Calculated properties

SrAl2Po4 [I422] | HSE06 | calculated E_gap 1.46 eV
MgHf2Zr2N5 [Cm] | PBEsol | calculated E_gap 0.00 eV